Calculated properties

[r2SCAN ΔSCF on HSE06 geometries] amorphous SiO2 on amorphous InGaZnO4 (model 2), In atom (bonded to 6 O at 2.11 to 2.48 Å; 3.6 Å from the defect's centre; 0.3 Å into the amorphous InGaZnO4 from the interface) at an O vacancy with added H (charge +3; 0.6 Å into the amorphous InGaZnO4 from the interface) in a stack (remark: atoms' shifts narrowly missed their lab check; one small model of the interface; includes a wider rearrangement of the stack; atoms move off their sites; the passivant doesn't stay bonded at the defect): EB − ⟨EB⟩ for In 3d (average taken inside the amorphous InGaZnO4 without the defect) = 1.31 eV
[HSE06 ΔSCF on r2SCAN geometries] germanium, In–vacancy pair, at the measured lattice, charge -3, atom: In with 6 Ge at 2.82 to 2.83 Å, part of the defect (remark: such values missed their lab check, which had only other elements; one k-point can split like atoms by about 0.3 eV): In 3d core-level binding energy shift relative to substitutional In on the Ge site in charge state -1 = -0.02 eV
[LAK ΔSCF on r2SCAN geometries] amorphous indium gallium zinc oxide with an atomic ratio of In:Ga:Zn = 2:1:3, In atom (with a share of the trapped electrons; neighbours O at 2.17, 2.31, 2.37 and 2.47 Å; nearest metal Zn at 3.21 Å; 1.79 Å from the defect) at an O vacancy with one H 2.6 Å away (charge -1; as H on metal; the missing O was bonded to 3 In and 1 Zn; the metals nearest to the vacant site are In at 1.8 Å, Zn at 2.3 Å, In at 2.3 Å, In at 2.6 Å and Zn at 2.8 Å) (remark: not checked against measurements; a learned potential made the glass; it may ionize in a larger cell; metals trap two of the electrons, and in HSE06 such forms are almost never as stable as charge +1; without the cell's charged background, about 0.2 eV higher per unit of positive charge): ΔBE(In 3d) relative to the In mean in the defect-free film = -0.62 eV
[HSE06 ΔSCF on r2SCAN geometries] amorphous In-Ga-Zn oxide (In:Ga:Zn = 5:1:6), In atom (with a share of the trapped electrons; neighbours O at 2.08, 2.20, 2.24 and 2.25 Å; nearest metal Zn at 2.71 Å; 2.08 Å from the defect) at an O vacancy (charge 0; the missing O was bonded to 3 In and 1 Zn; nearest metals Zn at 1.6 Å, In at 2.1 Å, In at 2.3 Å, In at 2.8 Å and In at 2.9 Å) (remark: not checked against measurements; a learned potential made the glass): ΔBE(In 3d) relative to the In mean in the defect-free film = -0.62 eV
[LAK ΔSCF on r2SCAN geometries] indium gallium oxide (amorphous, 3 In per 1 Ga), In atom (with a share of the trapped electrons; neighbours O at 2.06, 2.09, 2.11 and 2.25 Å; nearest metal In at 2.85 Å; 6.52 Å from the defect) at interstitial H (charge -1; as a hydroxyl; nearest metals In at 2.5 Å, In at 2.5 Å, In at 2.6 Å, In at 2.8 Å and In at 3.2 Å) (remark: not checked against measurements; a learned potential made the glass; metals trap two of the electrons, and in HSE06 such forms are almost never as stable as charge +1; includes a lasting rearrangement of the glass; without the cell's charged background, about 0.2 eV higher per unit of positive charge): ΔBE(In 3d) relative to the In mean in the defect-free film = -0.47 eV
[LAK ΔSCF on r2SCAN geometries] amorphous In-Ga-Zn oxide (In:Ga:Zn = 3:2:1), In atom (with a share of the trapped electrons; neighbours O at 2.14, 2.17, 2.21 and 2.37 Å; nearest metal Ga at 2.63 Å; 2.1 Å from the defect) at an O vacancy holding one H (charge -1; as H on metal; the missing O was bonded to 2 In, 1 Ga and 1 Zn; nearest metals Ga at 1.6 Å, In at 2.1 Å, In at 2.2 Å, Zn at 2.9 Å and Zn at 3.0 Å) (remark: not checked against measurements; a learned potential made the glass; it may ionize in a larger cell; metals trap two of the electrons, and in HSE06 such forms are almost never as stable as charge +1; without the cell's charged background, about 0.2 eV higher per unit of positive charge): ΔBE(In 3d) relative to the In mean in the defect-free film = -0.64 eV
[LAK ΔSCF on r2SCAN geometries] indium zinc oxide (amorphous, 5 In per 1 Zn), In atom (with a share of the trapped electrons; neighbours O at 2.06, 2.21, 2.22 and 2.24 Å; nearest metal In at 3.01 Å; 1.94 Å from the defect) at an O vacancy (charge 0; the missing O was bonded to 3 In; nearest metals In at 1.8 Å, In at 1.9 Å, In at 2.4 Å, Zn at 3.0 Å and In at 3.8 Å) (remark: not checked against measurements; a learned potential made the glass): ΔBE(In 3d) relative to the In mean in the defect-free film = -0.22 eV
[PBEsol ΔSCF on HSE06 geometries] a-Al2O3 on a-InGa3Zn2O8, In atom (bonded to 6 O at 2.05 to 2.49 Å; 2.5 Å from the defect's centre; 1.5 Å into the amorphous InGa3Zn2O8 from the interface) at an O vacancy with added 2 H (charge +2; 0.1 Å into the amorphous Al2O3 from the interface) in a stack (remark: atoms' shifts narrowly missed their lab check; one small model of the interface; includes a wider rearrangement of the stack): In 3d core-level shift (CLS) referenced to the same atom in the defect-free cell = 0.72 eV, initial-state term of ΔEB(In 3d) relative to the same atom in the defect-free model = 0.77 eV, final-state component of the In 3d CLS vs. the same atom in the defect-free cell = -0.05 eV
[HSE06 ΔSCF on r2SCAN geometries] amorphous indium gallium zinc oxide with an atomic ratio of In:Ga:Zn = 1:2:1, In atom (with a share of the trapped electrons; neighbours O at 2.11, 2.25, 2.40 and 2.42 Å; nearest metal Ga at 2.63 Å; 1.39 Å from the defect) at an O vacancy with one H 3.9 Å away (charge -1; as H on metal; the missing O was bonded to 1 In and 2 Ga; the metals nearest to the vacant site are In at 1.4 Å, Ga at 1.7 Å, Zn at 2.2 Å, Ga at 2.8 Å and Zn at 3.6 Å) (remark: not checked against measurements; a learned potential made the glass; metals trap two of the electrons, and in HSE06 such forms are almost never as stable as charge +1; without the cell's charged background, about 0.2 eV higher per unit of positive charge): ΔBE(In 3d) relative to the In mean in the defect-free film = 0.14 eV
[r2SCAN ΔSCF] amorphous indium gallium zinc oxide with an atomic ratio of In:Ga:Zn = 1:1:2, In atom (with a share of the trapped electrons; neighbours O at 2.17, 2.20 and 2.36 Å; nearest metal Zn at 2.91 Å; 2.06 Å from the defect) at an O vacancy holding one H (charge -1; as H on metal; the missing O was bonded to 2 In and 2 Zn; nearest metals Zn at 1.7 Å, Zn at 2.0 Å, In at 2.1 Å, In at 2.1 Å and In at 3.1 Å) (remark: not checked against measurements; a learned potential made the glass; it may ionize in a larger cell; metals trap two of the electrons, and in HSE06 such forms are almost never as stable as charge +1; without the cell's charged background, about 0.2 eV higher per unit of positive charge): ΔBE(In 3d) relative to the In mean in the defect-free film = -0.53 eV
[LAK ΔSCF on r2SCAN geometries] indium gallium oxide (amorphous, 2 In per 1 Ga), In atom (neighbours O at 2.12, 2.14, 2.15, 2.20, 2.21 and 2.22 Å; nearest metal Ga at 3.15 Å; 2.69 Å from the defect) at interstitial H (charge +1; as a hydroxyl; nearest metals In at 2.5 Å, In at 2.7 Å, Ga at 2.7 Å, In at 2.7 Å and In at 2.9 Å) (remark: not checked against measurements; a learned potential made the glass; without the cell's charged background, about 0.2 eV higher per unit of positive charge): ΔBE(In 3d) relative to the In mean in the defect-free film = 0.31 eV
[HSE06 ΔSCF on r2SCAN geometries] amorphous indium gallium zinc oxide with an atomic ratio of In:Ga:Zn = 2:3:1, In atom (neighbours O at 2.00, 2.04, 2.08 and 2.12 Å; nearest metal Zn at 2.93 Å; 2.39 Å from the defect) at an O vacancy (charge +2; the missing O was bonded to 3 In and 1 Ga; nearest metals In at 2.4 Å, In at 2.4 Å, In at 2.5 Å, Ga at 2.6 Å and Ga at 2.6 Å) (remark: not checked against measurements; a learned potential made the glass; includes a lasting rearrangement of the glass; without the cell's charged background, about 0.2 eV higher per unit of positive charge): ΔBE(In 3d) relative to the In mean in the defect-free film = 0.34 eV
[HSE06 ΔSCF on r2SCAN geometries] amorphous In-Zn oxide (In:Zn = 2:1), In atom (neighbours O at 2.11, 2.13, 2.21, 2.25, 2.28 and 2.28 Å; nearest metal In at 3.26 Å; 2.57 Å from the defect) at interstitial H (charge +1; as a hydroxyl; nearest metals Zn at 2.5 Å, In at 2.6 Å, In at 2.6 Å, Zn at 2.7 Å and In at 2.8 Å) (remark: not checked against measurements; a learned potential made the glass; without the cell's charged background, about 0.2 eV higher per unit of positive charge): ΔBE(In 3d) relative to the In mean in the defect-free film = -0.06 eV
[HSE06 ΔSCF on r2SCAN geometries] In2O3 with an amorphous structure, In atom (with a share of the trapped electrons; neighbours O at 2.16, 2.17, 2.18 and 2.26 Å; nearest metal In at 2.92 Å; 2.58 Å from the defect) at interstitial H (charge -1; as a hydroxyl; nearest metals In at 2.6 Å, In at 2.7 Å, In at 2.7 Å, In at 2.7 Å and In at 2.9 Å) (remark: not checked against measurements; a learned potential made the glass; it may ionize in a larger cell; metals trap two of the electrons, and in HSE06 such forms are almost never as stable as charge +1; without the cell's charged background, about 0.2 eV higher per unit of positive charge): ΔBE(In 3d) relative to the In mean in the defect-free film = -0.42 eV
[PBEsol ΔSCF on HSE06 geometries] a-Al2O3 on a-InGaZnO4, In atom (bonded to 4 O at 2.08 to 2.29 Å and 1 In at 3.00 Å; 2.0 Å from the defect's centre; 6.0 Å into the amorphous InGaZnO4 from the other interface) at an O vacancy (charge 0; 6.4 Å into the amorphous InGaZnO4 from the interface) in a stack (remark: atoms' shifts narrowly missed their lab check; one small model of the interface): In 3d core-level shift (CLS) referenced to the same atom in the defect-free cell = -0.24 eV, initial-state term of ΔEB(In 3d) relative to the same atom in the defect-free model = 0.33 eV, final-state component of the In 3d CLS vs. the same atom in the defect-free cell = -0.57 eV
[LAK ΔSCF on r2SCAN geometries] indium gallium oxide (amorphous, 1 In per 5 Ga), In atom (neighbours O at 2.11, 2.11, 2.13, 2.19, 2.21 and 2.46 Å; nearest metal Ga at 2.94 Å), defect-free, quenched sample 6 (remark: not checked against measurements; a learned potential made the glass): ΔBE(In 3d) relative to the In mean in the defect-free film = -0.03 eV
[r2SCAN ΔSCF] amorphous In-Ga-Zn oxide (In:Ga:Zn = 4:1:1), In atom (with a share of the trapped electrons; neighbours O at 2.05, 2.09, 2.41 and 2.50 Å; nearest metal In at 2.86 Å; 4.44 Å from the defect) at interstitial H (charge -1; as a hydroxyl; nearest metals Zn at 2.4 Å, In at 2.6 Å, In at 2.7 Å, In at 3.0 Å and In at 3.3 Å) (remark: not checked against measurements; a learned potential made the glass; metals trap two of the electrons, and in HSE06 such forms are almost never as stable as charge +1; includes a lasting rearrangement of the glass; without the cell's charged background, about 0.2 eV higher per unit of positive charge): ΔBE(In 3d) relative to the In mean in the defect-free film = -0.51 eV
[r2SCAN ΔSCF] amorphous In-Ga-Zn oxide (In:Ga:Zn = 10:1:1), metal with a share of the trapped electrons at interstitial H (charge -1; with two electrons trapped on metals) (remark: not checked against measurements; a learned potential made the glass; without the cell's charged background, about 0.2 eV higher per unit of positive charge; most sites may ionize in a larger cell; some sites aren't minima in HSE06; most sites include a lasting rearrangement of the glass; most sites are probably less stable than at charge +1): average In 3d chemical shift at 43 indium sites from the mean indium binding energy in the defect-free film = -0.31 eV, minimum In 3d core-level shift (CLS) across 43 In sites, referenced to the mean In binding energy in the defect-free film = -0.90 eV, In 3d BE shift vs. the defect-free film's In mean (highest of 43 sites occupied by In) = 0.00 eV, ΔEB(In 3d) relative to the In average in the defect-free film (mean of the 9 sites coordinated to 3 O) = -0.38 eV, ΔEB(In 3d) relative to the In average in the defect-free film (mean of the 27 sites coordinated to 4 O) = -0.27 eV, ΔEB(In 3d) relative to the In average in the defect-free film (mean of the 7 sites coordinated to 5 O) = -0.38 eV
[HSE06 ΔSCF on r2SCAN geometries] indium monophosphide, Ta dopant on an In site, charge +2, atom: In with 4 P at 2.54 to 2.66 Å, 4.2 Å from the defect (remark: such values missed their lab check, which had only other elements; one k-point can split like atoms by about 0.3 eV): ΔEB(In 3d) relative to the perfect crystal = 0.56 eV
[LAK ΔSCF on r2SCAN geometries] amorphous indium gallium zinc oxide with an atomic ratio of In:Ga:Zn = 1:4:1, In atom (with a share of the trapped electrons; neighbours O at 2.03, 2.13 and 2.16 Å; nearest metal Ga at 2.59 Å; 4.21 Å from the defect) at interstitial H (charge -1; as a hydroxyl; nearest metals Ga at 2.5 Å, Zn at 2.5 Å, Ga at 2.5 Å, Ga at 2.5 Å and Ga at 2.7 Å) (remark: not checked against measurements; a learned potential made the glass; metals trap two of the electrons, and in HSE06 such forms are almost never as stable as charge +1; includes a lasting rearrangement of the glass; without the cell's charged background, about 0.2 eV higher per unit of positive charge): ΔBE(In 3d) relative to the In mean in the defect-free film = -0.23 eV
[HSE06 ΔSCF on r2SCAN geometries] amorphous indium gallium zinc oxide with an atomic ratio of In:Ga:Zn = 5:1:3, In atom (with a share of the trapped electrons; neighbours O at 2.16, 2.17 and 2.57 Å; H at 1.74 Å; nearest metal In at 2.76 Å; 1.53 Å from the defect) at an O vacancy with one H 2.4 Å away (charge -1; as H on metal; the missing O was bonded to 2 In, 1 Ga and 1 Zn; the metals nearest to the vacant site are In at 1.5 Å, In at 1.8 Å, Zn at 2.6 Å, Ga at 2.9 Å and Zn at 3.7 Å) (remark: not checked against measurements; a learned potential made the glass; it may ionize in a larger cell; metals trap two of the electrons, and in HSE06 such forms are almost never as stable as charge +1; without the cell's charged background, about 0.2 eV higher per unit of positive charge): ΔBE(In 3d) relative to the In mean in the defect-free film = -0.64 eV
[r2SCAN ΔSCF] zinc monoselenide, defect pair of a Zn vacancy and an In dopant on a Zn site, charge -1, atom: In with 4 Se at 2.53 to 2.62 Å, part of the defect (remark: such values missed their lab check, which had only other elements): In 3d core-level binding energy shift relative to substitutional In on the Zn site in charge state +1 = -0.78 eV, initial-state term of ΔEB(In 3d) (reference: In on the Zn site, defect charge +1) = -0.78 eV, final-state screening term in ΔEB(In 3d) relative to In_Zn(q = +1) = 0.00 eV
[HSE06 ΔSCF] a-HfO2 on a-In2O3, In atom (bonded to 4 O at 2.04 to 2.12 Å and 1 F at 2.21 Å; bonded to the added F; 0.7 Å into the amorphous HfO2 from the interface) at an O vacancy with added F (charge +1; 2.3 Å into the amorphous HfO2 from the interface) in a stack (remark: atoms' shifts narrowly missed their lab check; one small model of the interface; includes this model's interface dipole): EB − ⟨EB⟩ for In 3d (average taken inside the amorphous In2O3 without the defect) = 0.39 eV
[r2SCAN ΔSCF] indium zinc oxide (amorphous, 1 In per 1 Zn), In atom (with a share of the trapped electrons; neighbours O at 2.15, 2.26, 2.28 and 2.31 Å; nearest metal Zn at 2.63 Å; 3.48 Å from the defect) at interstitial H (charge -1; as a hydroxyl; nearest metals Zn at 2.5 Å, Zn at 2.5 Å, In at 2.6 Å, In at 2.9 Å and In at 3.1 Å) (remark: not checked against measurements; a learned potential made the glass; it may ionize in a larger cell; metals trap two of the electrons, and in HSE06 such forms are almost never as stable as charge +1; includes a lasting rearrangement of the glass; without the cell's charged background, about 0.2 eV higher per unit of positive charge): ΔBE(In 3d) relative to the In mean in the defect-free film = -0.26 eV